Simulation summary

WMoTe₃Se, nanosheet by Stillinger-Weber (force field) -> energy of mixing from WMoSe4 and WMoTe4 as such sheets 43.19 meV/atom